We ran r2SCAN+rVV10 on AlIn3Sb4 (space group No. 215) and found that its shear modulus is 24 GPa and its Young's modulus E is 63 GPa.
When AlLa3O6 (space group No. 148) is calculated with r2SCAN, the shear modulus is 39.8 GPa and the Young's modulus E is 109 GPa.